Computed values

orthorhombic MnFeCoNi<sub>9</sub> in Amm2 by DFT-PBEsol → heat of formation -0.05 eV atom⁻¹
monoclinic WMo<sub>3</sub>S<sub>6</sub>Se<sub>2</sub> in Cm by PET-OMat-S+D3(BJ) (machine-learned potential) → heat of formation -0.91 eV atom⁻¹
cubic iridium ditelluride in Pa-3 by PBE+D3(BJ) → heat of formation -0.26 eV atom⁻¹
C14 SrMg<sub>2</sub> by DFT-PBE → heat of formation -0.11 eV atom⁻¹ [lab value: formation enthalpy -21.3 kJ/mol, or -0.0737 eV/atom (MgZn2 type (C14), 298 K)]
Mn3Co3Ni2N2 in Pmmm by DFT-PBEsol → heat of formation -0.14 eV atom⁻¹
Ru3NiGe6 in P-4c2 by DFT-PBE → heat of formation -0.22 eV atom⁻¹
tetragonal ordered Ga<sub>0.8</sub>Al<sub>0.2</sub>P in I-4 by PET-OMat-S (machine-learned potential) → heat of formation -0.46 eV atom⁻¹
orthorhombic AlB<sub>5</sub>N<sub>3</sub>P<sub>3</sub> in Amm2 by r2SCAN+D3(BJ) → heat of formation 0.02 eV atom⁻¹
orthorhombic VTiSi<sub>4</sub> in Amm2 by PET-OMat-S (machine-learned potential) → heat of formation -0.43 eV atom⁻¹
monoclinic In<sub>4</sub>Ga<sub>2</sub>P<sub>3</sub>As<sub>3</sub> in Cm by PET-MAD-S 1.6 (machine-learned potential) → heat of formation -0.39 eV atom⁻¹
VTaO4 in I41md by DFT-PBE → heat of formation -2.62 eV atom⁻¹
rhombohedral Ga<sub>2</sub>NP in R3m by SCAN (remark: doubtful: it includes the strain energy of another functional's geometry) → heat of formation -0.25 eV atom⁻¹
orthorhombic Cd<sub>3</sub>Se<sub>2</sub>Te in Immm by PET-MAD-S 1.6 (machine-learned potential) → heat of formation -0.56 eV atom⁻¹
hexagonal LiCo<sub>6</sub>P<sub>4</sub> in P-6m2 by SCAN (remark: doubtful: it includes the strain energy of another functional's geometry) → heat of formation -0.59 eV atom⁻¹
hexagonal TaCu<sub>5</sub> in P6<sub>3</sub>22 by DFT-PBE → heat of formation 0.16 eV atom⁻¹
tetragonal RbAlH<sub>4</sub> in I-4m2 by DFT-PBE → heat of formation -0.16 eV atom⁻¹
Sn5S7Se3 in P3m1, P3m1 order with 30% unlike pairs by PBE+D3(BJ) → heat of formation -0.49 eV atom⁻¹
monoclinic ordered MnS<sub>0.5</sub>Se<sub>0.5</sub> in P2<sub>1</sub>/m by DFT-PBE (remark: doubtful) → heat of formation -0.48 eV atom⁻¹
tetragonal LuFeC<sub>4</sub> in I4/mmm by DFT-PBE → heat of formation 0.63 eV atom⁻¹
Li4PtPdF12 in R-3m by SCAN (remark: doubtful: it includes the strain energy of another functional's geometry) → heat of formation -2.11 eV atom⁻¹
Au12Sn3Sb in Pmm2 by MACE-MPA-0 (machine-learned potential) → heat of formation -0.03 eV atom⁻¹
PbSi3C2Ge2 in Cm by DFT-PBE (remark: doubtful: it includes the strain energy of another functional's geometry) → heat of formation 0.34 eV atom⁻¹
orthorhombic PbRuO<sub>3</sub> in Imma by DFT-PBEsol → heat of formation -1.01 eV atom⁻¹
hexagonal HfVN<sub>2</sub> in P-6m2 by DFT-PBE → heat of formation -1.12 eV atom⁻¹
Sn4Se5S3 in P3m1 by PET-MAD-S 1.6+D3(BJ) (machine-learned potential) → heat of formation -0.49 eV atom⁻¹
cubic TaNiSi in F-43m by DFT (LDA) → heat of formation -0.39 eV atom⁻¹
tetragonal Ba<sub>2</sub>BiNbO<sub>6</sub> in P4/mmm by LAK (remark: doubtful: it includes the strain energy of another functional's geometry) → heat of formation -2.56 eV atom⁻¹
rhombohedral HfTaC<sub>2</sub> in R-3m by DFT-r2SCAN (remark: doubtful: it includes the strain energy of another functional's geometry) → heat of formation -1.00 eV atom⁻¹
tetragonal YScGaN<sub>3</sub> in I4mm by DFT-PBE (remark: doubtful: it includes the strain energy of another functional's geometry) → heat of formation -1.08 eV atom⁻¹
cubic Ti<sub>3</sub>InN<sub>4</sub> in Pm-3m by DFT-PBE → heat of formation -1.01 eV atom⁻¹
WMo2TiSe8 in P-6m2 by vdW-DF-cx (remark: doubtful: it includes the strain energy of another functional's geometry) → heat of formation -0.74 eV atom⁻¹
tetragonal SnZnO<sub>2</sub> in P4/nmm by rev-vdW-DF2 → heat of formation -1.32 eV atom⁻¹